HSE06 with spin-orbit coupling gives MgHg₄Te₅ [#119] a ΔEg (smallest vertical gap minus band gap, HSE06 with SOC) of 0.00 eV and a HSE06 band gap reduction due to spin-orbit coupling of 0.29 eV. HSE06 with spin-orbit coupling predicts that MgCdTe₂ [#115] has a ΔEg (smallest vertical gap minus band gap, HSE06 with SOC) of 0.00 eV and a HSE06 band gap reduction due to spin-orbit coupling of 0.29 eV. HSE06 with spin-orbit coupling predicts that β-PbO [Pbcm] has a ΔEg (smallest vertical gap minus band gap, HSE06 with SOC) of 0.32 eV and a HSE06 band gap reduction due to spin-orbit coupling of 0.11 eV. HSE06 with spin-orbit coupling predicts that CaGeO3 wollastonite [P-1] has a ΔEg (smallest vertical gap minus band gap, HSE06 with SOC) of 0.13 eV and a HSE06 band gap reduction due to spin-orbit coupling of 0.00 eV. HSE06 with spin-orbit coupling gives CuMg2GaTe4 [I-42m] a ΔEg (smallest vertical gap minus band gap, HSE06 with SOC) of 0.03 eV and a HSE06 band gap reduction due to spin-orbit coupling of 0.23 eV. HSE06 with spin-orbit coupling predicts that RbSnH [#11] has a ΔEg (smallest vertical gap minus band gap, HSE06 with SOC) of 0.01 eV and a HSE06 band gap reduction due to spin-orbit coupling of 0.05 eV. HSE06 with spin-orbit coupling gives thenardite (Na₂SO₄) a ΔEg (smallest vertical gap minus band gap, HSE06 with SOC) of 0.03 eV and a HSE06 band gap reduction due to spin-orbit coupling of 0.00 eV. HSE06 with spin-orbit coupling gives Ga₂GeTe [#122] a ΔEg (smallest vertical gap minus band gap, HSE06 with SOC) of 0.00 eV and a HSE06 band gap reduction due to spin-orbit coupling of 0.19 eV. HSE06 with spin-orbit coupling predicts that GaAl3Sb4 [P-43m] has a ΔEg (smallest vertical gap minus band gap, HSE06 with SOC) of 0.22 eV and a HSE06 band gap reduction due to spin-orbit coupling of 0.23 eV. HSE06 with spin-orbit coupling predicts that ThGeO₄ [#141] has a ΔEg (smallest vertical gap minus band gap, HSE06 with SOC) of 0.04 eV and a HSE06 band gap reduction due to spin-orbit coupling of 0.09 eV. HSE06 with spin-orbit coupling predicts that Ag₂HgGeTe₃Se [#8] has a ΔEg (smallest vertical gap minus band gap, HSE06 with SOC) of 0.00 eV and a HSE06 band gap reduction due to spin-orbit coupling of 0.18 eV.